Compound; Space group; Functional; Result
MnSbTe4; C2/m; r2SCAN+rVV10; "μ_0M_s 0.20 T; spin polarization at the Fermi level 22 %"
Li8SnO6; R-3; r2SCAN; "average Li Bader charge 0.88 e; average Sn Bader charge 2.47 e; average O Bader charge -1.58 e"